Ti2MoZn (P4/mmm) / Meep, on r²SCAN+rVV10 / contrast of the reticle's dense line/space pattern 91.6 % / mask-induced best-focus difference between two pitches 11.3 nm
Nb15MoO40F (C2) / DD-r²SCANH with spin-orbit coupling / smallest vertical gap relative to the band gap E_g, both from DD-r2SCANH 0.15 eV
Li4In4Sn (I4/mmm) / r²SCAN+rVV10 / shear modulus 15 GPa / elastic modulus 39 GPa
Cu3ScSe3 (R-3) / HSE / HSE06 birefringence at 193 nm 0.304 / HSE06 refractive index at 193 nm 2.29
Rb2CuBr5(100) surface (I4mm) / r²SCAN+rVV10 / valence band maximum below the vacuum level 6.31 eV
C6N16 (P63/m) / Boltzmann equation in the hybrid HSE06+D3 (remark: relaxed again to a c axis 8% shorter than its try's) / mean relative phonon linewidth at 300 K (BTE, HSE06) 29.99 %
Mg3V2O8 (Cmce) / r²SCAN+U / cell volume per atom 11.0 A^3/atom
Ca2LaRh (Cmcm) / r²SCAN / theoretical density 4.19 g/cm³ / energy relative to the most stable decomposition products -5 meV per atom / crystal binding energy relative to isolated atoms 3.80 eV/atom / total density of states (TDOS) at E_F 0.49 per eV per atom
beta-Ga2O3 (C2/m) / HSE / largest principal value of the lattice thermal conductivity tensor at 300 K (HSE06, phonon BTE) 20.71 W m⁻¹ K⁻¹
Pd2SnSe3(0001) surface (P-3m1) / r²SCAN / E_surf 0.32 J m⁻²
NiAsO3 (P-31m) / r²SCAN+U with independent particles and r²SCAN+U's gap, where absorption reaches 1 per μm (remark: by direct transitions alone, 0.68 eV above the indirect gap) / photon energy at which the absorption coefficient reaches 1 μm⁻¹ 3.09 eV
ScCo3C (Pm-3m) / r²SCAN / maximum local moment m_max 1.24 μB / saturation magnetisation μ_0M_s 0.66 T / magnitude of the spin polarization at the Fermi level 28 % / E(lowest non-FM order) − E(FM) 20 meV per magnetic atom